Zn3CdSTe3 (Amm2) by Stillinger-Weber (force field) → arithmetic mean of the Voigt and Reuss shear moduli 24.84 GPa, Hill Young's modulus E_H 65.30 GPa, Γ-point frequency of the computational cell's topmost phonon branch 408.7 cm⁻¹, ν_VRH 0.315, v_L (polycrystal) 4.094 km/s, v_t (polycrystal) 2.129 km/s
Al5P4Sb (R3m) by PET-MAD-S 1.6 (machine-learned potential) → arithmetic mean of the Voigt and Reuss shear moduli 40.26 GPa, Hill Young's modulus E_H 101.9 GPa, second-order elastic constant C11 129.2 GPa, second-order elastic constant C12 45.44 GPa, second-order elastic constant C13 38.23 GPa, second-order elastic constant C33 151.6 GPa
Rb2KTcO4 (I-4) by GGA-PBEsol → arithmetic mean of the Voigt and Reuss shear moduli 11.48 GPa, Hill Young's modulus E_H 30.63 GPa, second-order elastic constant C11 73.92 GPa, second-order elastic constant C12 24.88 GPa, second-order elastic constant C13 22.63 GPa
CaHgO2 (R-3m) by GGA-PBEsol → arithmetic mean of the Voigt and Reuss shear moduli 17.54 GPa, Hill Young's modulus E_H 48.83 GPa, second-order elastic constant C11 95.11 GPa, second-order elastic constant C12 38.64 GPa, second-order elastic constant C13 57.03 GPa
In4P3As (P3m1) by GGA-PBEsol → arithmetic mean of the Voigt and Reuss shear moduli 30.19 GPa, Hill Young's modulus E_H 78.22 GPa, second-order elastic constant C11 107.5 GPa, second-order elastic constant C12 46.81 GPa, second-order elastic constant C13 35.09 GPa
Al2RhNb (P4/mmm) by MACE-MPA-0 (machine-learned potential) → arithmetic mean of the Voigt and Reuss shear moduli 84.47 GPa, Hill Young's modulus E_H 218.7 GPa, second-order elastic constant C11 261.7 GPa, second-order elastic constant C12 106.7 GPa, second-order elastic constant C13 146.3 GPa, second-order elastic constant C33 282.9 GPa
CuAg2GeS4 (I-4) by PET-OMat-S (machine-learned potential) → arithmetic mean of the Voigt and Reuss shear moduli 16.71 GPa, Hill Young's modulus E_H 46.01 GPa, second-order elastic constant C11 77.38 GPa, second-order elastic constant C12 60.71 GPa, second-order elastic constant C13 53.82 GPa, second-order elastic constant C33 72.52 GPa
MgCdZnO3 (R3m) by GGA-PBEsol → arithmetic mean of the Voigt and Reuss shear moduli 28.07 GPa, Hill Young's modulus E_H 78.04 GPa, second-order elastic constant C11 157.5 GPa, second-order elastic constant C12 93.56 GPa, second-order elastic constant C13 94.22 GPa
Cd3Hg2SeTe4 (I-4m2) by PET-OMat-S+D3(BJ) (machine-learned potential) → arithmetic mean of the Voigt and Reuss shear moduli 11.71 GPa, Hill Young's modulus E_H 32.03 GPa, second-order elastic constant C11 61.71 GPa, second-order elastic constant C12 24.21 GPa, second-order elastic constant C13 36.05 GPa, second-order elastic constant C33 48.45 GPa
CoNi3V2Si6 (Fmm2) by PET-OMat-S (machine-learned potential) → arithmetic mean of the Voigt and Reuss shear moduli 71.88 GPa, Hill Young's modulus E_H 187.2 GPa, Γ-point frequency of the computational cell's topmost phonon branch 385.7 cm⁻¹, formation energy referenced to the P-4m2 phases of Co2VSi3 and Ni2VSi3 -15.34 meV atom⁻¹, ν_VRH 0.302, v_L (polycrystal) 6.963 km/s
In5PAs3Sb (Imm2) by PET-MAD-S 1.6+D3(BJ) (machine-learned potential) → arithmetic mean of the Voigt and Reuss shear moduli 24.21 GPa, Hill Young's modulus E_H 63.53 GPa, ν_VRH 0.312, empirically estimated Vickers hardness 3.656 GPa, v_L (polycrystal) 4.005 km/s, v_t (polycrystal) 2.095 km/s
Cd2SrTeO6 (R-3) by MACE-MPA-0+D3(BJ) (machine-learned potential) → arithmetic mean of the Voigt and Reuss shear moduli 51.63 GPa, Hill Young's modulus E_H 133.4 GPa, second-order elastic constant C11 195.3 GPa, second-order elastic constant C12 88.28 GPa, second-order elastic constant C13 60.53 GPa, second-order elastic constant C33 164.3 GPa